When a (10-10)-oriented Rh2 Sn1 Y1 surface [P6$_{3}$/mmc] (3.8 Å thick film) is calculated with DFT-PBEsol, the near-Fermi-level density of states (DOS, window half-width ≈ 0.2 eV) is 0.816 states/eV per atom.
When a (111)-oriented In3 Tm1 surface [Pm-3m] (5.3 Å thick film) is calculated with DFT-r2SCAN (remark: doubtful: the cell isn't fully relaxed), the near-Fermi-level density of states (DOS, window half-width ≈ 0.2 eV) is 1.816 states/eV per atom, the spin polarization near the Fermi level is -64.32 % and the largest single-site spin moment (m$_{max}$) is 1.462 μB.
We ran optPBE-vdW on the (110) surface of HfZr3NbN5 [I4mm] (6.8 Å film) (remark: doubtful: the cells may differ in a second way, such as a distortion that only some of them made, so their differences needn't come from the stated change) and found that its near-Fermi-level density of states (DOS, window half-width ≈ 0.2 eV) is 0.391 states/eV per atom.
We ran r2SCAN+SOC on Ag2Al [C2/c] and found that its near-Fermi-level density of states (DOS, window half-width ≈ 0.2 eV) is 0.294 states/eV per atom.
When a (11-20)-oriented C4 Hf2 Ti1 W1 surface [R3m] (4.7 Å thick film) is calculated with DFT-r2SCAN, the near-Fermi-level density of states (DOS, window half-width ≈ 0.2 eV) is 0.422 states/eV per atom.
We ran DFT-HSE06 on Al3 Co4 Ta1 [I4/mmm] and found that its near-Fermi-level density of states (DOS, window half-width ≈ 0.2 eV) is 0.242 states/eV per atom, its spin polarization near the Fermi level is -9.35 % and its largest single-site spin moment (m$_{max}$) is 1.013 μB.
We ran DFT-HSE06 on a (111)-oriented L12 PtNi$_{3}$ surface [Pm-3m] (8.3 Å thick film) and found that its near-Fermi-level density of states (DOS, window half-width ≈ 0.2 eV) is 0.338 states/eV per atom, its spin polarization near the Fermi level is -1.83 % and its largest single-site spin moment (m$_{max}$) is 1.163 μB.
When a (100)-oriented Ag1 Au2 In1 surface [I-4m2] (4.1 Å thick film) is calculated with DFT-PBEsol (remark: doubtful), the near-Fermi-level density of states (DOS, window half-width ≈ 0.2 eV) is 0.253 states/eV per atom.
We ran optB88-vdW on a (010)-oriented C1 Nb1 V2 surface [Cmcm] (8.8 Å thick film) and found that its near-Fermi-level density of states (DOS, window half-width ≈ 0.2 eV) is 0.877 states/eV per atom.
We ran HISS on the (100) surface of LuCo2Ge2 [I4/mmm] (3.9 Å film) and found that its near-Fermi-level density of states (DOS, window half-width ≈ 0.2 eV) is 0.505 states/eV per atom.
We ran DFT-PBEsol on a (10-10)-oriented Pd1 Zn5 surface [P-62m] (12.2 Å thick film) and found that its near-Fermi-level density of states (DOS, window half-width ≈ 0.2 eV) is 0.210 states/eV per atom.
We ran DFT-HSE06 on Zr5Fe4Co [P4/mmm] and found that its near-Fermi-level density of states (DOS, window half-width ≈ 0.2 eV) is 0.525 states/eV per atom, its spin polarization near the Fermi level is -4.62 % and its largest single-site spin moment (m$_{max}$) is 2.617 μB.